Simulation summary

the (10-10) ThPtAl surface [P-62m] (film thickness 12.5 Å) was studied in r²SCAN+SOC (remark: doubtful: it includes the strain energy of another functional's geometry), where its surface energy equals 1.6 J/m².
the (010) Sc4CoSb surface [C2/c] (film thickness 12.2 Å) was studied in PBEsol, where its surface energy equals 0.9 J/m².
Within LDA, the (010) surface of Ga3NP2 [Imm2] (5.5 Å film) (remark: doubtful: it includes the strain energy of another functional's geometry) is found to have a surface energy of 1.2 J/m².
the (001) PdAu2Al6 surface [Immm] (film thickness 6.3 Å) was studied in HSE06 (remark: doubtful: it includes the strain energy of another functional's geometry), where its surface energy equals 1.3 J/m².
the (11-20) PtAu3 surface [P-6m2] (film thickness 5.6 Å) was studied in HSE06 (remark: doubtful: it includes the strain energy of another functional's geometry), where its surface energy equals 1.2 J/m².
Within r2SCAN, the (11-20) MoNiCu surface [P-6m2] (film thickness 8.2 Å) is found to have a surface energy of 2.7 J/m².
Within MS0, the (11-20) Mg7In2 surface [P-31m] (film thickness 8.3 Å) (remark: doubtful: it includes the strain energy of another functional's geometry) is found to have a surface energy of 0.7 J/m².
Within LDA, the (10-10) surface of ZrCu2Ga [P63/mmc] (7.2 Å film) (remark: doubtful: it includes the strain energy of another functional's geometry) is found to have a surface energy of 2.3 J/m².
the (110) Ca4Ga2N surface [I4_1/amd] (film thickness 8.4 Å) was studied in PBEsol, where its surface energy equals 0.9 J/m².
Within r²SCAN+rVV10, the (11-20) surface of TiCuAl [P-6m2] (8.4 Å film) is found to have a surface energy of 2.2 J/m².
The (10-10) surface of TiNb2Zn6 [P6/mmm] (12.6 Å film) was studied in TM (remark: doubtful: it includes the strain energy of another functional's geometry), where its surface energy equals 2.1 J/m².
the (10-10) TaMnGe surface [P-62m] (film thickness 11.1 Å) was studied in PBEsol, where its surface energy equals 2.7 J/m².